Calculated properties

β-gallium(III) oxide, complex formed by a N-on-O substitution and the Ga vacancy, Ga site with 4 O neighbours at a mean 1.84 Å and O site with 3 Ga neighbours at a mean 1.87 Å, magnetic moment 1 μ_B at q = -1 and 0 μ_B at q = -2, metastable configuration at q = -2 / r2SCAN (remark: one charge is never the lowest (negative U); a lower electronic state was found; the host also self-traps holes; such barriers missed their lab check, and real ones can be far lower) / Marcus barrier for hole capture in charge state -2: 0.36 eV
tetragonal STO (space group I4/mcm, no. 140), Tc-on-Ti substitution, spin magnetic moments of 1 and 2 μB in charge states +2 and +1, respectively / HSE06 (remark: the carrier changes its orbital on the way; depends on the cell's size; may include a distortion of the host itself; such barriers missed their lab check, and real ones can be far lower) / Marcus electron-capture barrier, q = +2: 0.26 eV / Marcus barrier for hole capture in charge state +1: 0.08 eV
alpha-quartz SiO2 (space group P3221), C on Si's site next to interstitial H, net spin 0 μB at charge +1 and 1 μB at charge 0, in a metastable form at charge 0 / DD-r²SCAN (remark: one charge is never the lowest (negative U); one vibration describes it poorly; other motions may carry the capture; such barriers missed their lab check, and real ones can be far lower) / Marcus electron-capture barrier, q = +1: 0.16 eV
Si (silicon), complex formed by Se on a lattice site and Ni at an interstitial site, spin magnetic moments of 1 and 0 μB in charge states +1 and 0, respectively / HSE06 (remark: such barriers missed their lab check, and real ones can be far lower) / Marcus electron-capture barrier, q = +1: 0.44 eV
zinc-blende ZnS (space group F-43m), vanadium (V, which isn't a vacancy) on Zn's site, net spin 2 μB at charge +1 and 3 μB at charge 0 / HISS (remark: such barriers missed their lab check, and real ones can be far lower) / Marcus electron-capture barrier, q = +1: 1.13 eV / classical barrier for hole capture at charge state 0 (configuration-coordinate diagram): 0.72 eV / Marcus barrier for hole capture in charge state 0: 0.69 eV
monoclinic ZrO2 (space group P21/c), Mg on Zr's site, net spin 1 μB at charge +1 and 0 μB at charge 0 / DD-r²SCAN (remark: the same atoms are lower as another defect; from an extrapolated curve; such barriers missed their lab check, and real ones can be far lower) / Marcus electron-capture barrier, q = +1: 2.17 eV
AlN (aluminum nitride), P-on-N substitution, spin magnetic moments of 1 and 0 μB in charge states +1 and 0, respectively / DD-r²SCAN (remark: such barriers missed their lab check, and real ones can be far lower) / Marcus barrier for hole capture in charge state 0: 0.10 eV
rutile TiO2 (space group P42/mnm), Ir on Ti's site, net spin 3 μB at charge +2 and 2 μB at charge +1 / HSE06 (remark: depends on the cell's size; such barriers missed their lab check, and real ones can be far lower) / Marcus electron-capture barrier, q = +2: 0.72 eV
3C-silicon carbide (space group F-43m, no. 216), Mo-on-Si substitution, spin magnetic moments of 0 and 1 μB in charge states +2 and +1, respectively / HSE06 (remark: such barriers missed their lab check, and real ones can be far lower) / Marcus electron-capture barrier, q = +2: 1.22 eV / classical barrier for hole capture at charge state +1 (configuration-coordinate diagram): 0.07 eV / Marcus barrier for hole capture in charge state +1: 0.07 eV
baddeleyite-type hafnia, complex formed by a Sn-on-Hf substitution and Li at an interstitial site, spin magnetic moments of 0 and 1 μB in charge states +1 and 0, respectively / r2SCAN (remark: one charge is never the lowest (negative U); the host also self-traps holes; from an extrapolated curve; such barriers missed their lab check, and real ones can be far lower) / Marcus barrier for hole capture in charge state 0: 1.53 eV
zinc-blende GaAs (space group F-43m), Sn on Ga's site next to a vacancy of Ga, net spin 2 μB at charge 0 and 1 μB at charge -1 / r2SCAN (remark: the carrier changes its orbital on the way; depends on the cell's size; such barriers missed their lab check, and real ones can be far lower) / Marcus electron-capture barrier, q = 0: 1.39 eV / Marcus barrier for hole capture in charge state -1: 0.04 eV
MgO (magnesium oxide), Hg-on-Mg substitution, spin magnetic moments of 2 and 1 μB in charge states +2 and +1, respectively / r2SCAN (remark: one charge would lose its carrier to a band; the carrier changes its orbital on the way; from an extrapolated curve; such barriers missed their lab check, and real ones can be far lower) / Marcus barrier for hole capture in charge state +1: 0.23 eV
hexagonal La2O3 (space group P-3m1), Ni on La's site, net spin 1 μB at charge -2 and 0 μB at charge -3 / HISS (remark: it has rearranged away from the named sites; a lower electronic state was found; the carrier changes its orbital on the way; the host also self-traps holes; such barriers missed their lab check, and real ones can be far lower) / Marcus barrier for hole capture in charge state -3: 2.46 eV
Ge (germanium), S–vacancy pair, spin magnetic moments of 0 and 1 μB in charge states 0 and -1, respectively / HSE06 (remark: the spin is unsure; other motions may carry the capture; depends on the cell's size; such barriers missed their lab check, and real ones can be far lower) / Marcus barrier for hole capture in charge state -1: 0.12 eV